Calculated properties

At the r²SCAN+rVV10 with HSE06 band edges level, loellingite FeAs2(101) with a B32 LiGa(100) overlayer (remark: this method failed a lab check: a barrier's change between two metals on one substrate) shows a Schottky barrier Φ_n of 0.84 eV and a Schottky barrier Φ_p of 0.48 eV.